galena (PbS) in Fm-3m, P on Pb's site, with the pure elements as reservoirs
functional: r2SCAN+rVV10 with HSE06 band edges
remark: not checked against measurements
formation energy (E_F = E_g/2): 1.90 eV
thermodynamically stable charge state at E_F = E_VBM + E_g/2: 1 e